Simulation summary

Q: What does LAK give for the (010) surface of SnSi2Ge3 in Imm2 (18.2 Å film, hydrogen-capped) (remark: doubtful: it includes the strain energy of another functional's geometry)?
A: The surface energy relative to the bulk and H2 molecules is 0.151 J/m².